Calculated properties

| Crystal | Symmetry | Case | Theory | Result |
|---|---|---|---|---|
| ordered In0.25Ga0.5Al0.25As | R3m | -3% uniaxial deformation along [0001] | DFT-PBE | energy relative to the unstrained cell 8.060 meV/atom; uniaxial stress, positive in tension -3.368 GPa |
| ordered Mg0.125Zn0.875O | P3m1 | -2% equibiaxial strain in (0001) | PET-OMAD-S (machine-learned potential) | energy relative to the unstrained cell 6.378 meV/atom; mean in-plane stress, positive in tension -4.318 GPa |
| GaInO3 | P6_3/mmc | +0.8% equibiaxial strain in (0001) | PET-MAD-S 1.6 (machine-learned potential) | energy relative to the unstrained cell 1.427 meV/atom; mean in-plane stress, positive in tension 2.443 GPa |
| ordered Cd0.5Hg0.5S0.5Se0.5 | R3m | +2.4% uniaxial deformation along [0001] | Stillinger-Weber (force field) | energy relative to the unstrained cell 3.841 meV/atom; uniaxial stress, positive in tension 1.957 GPa |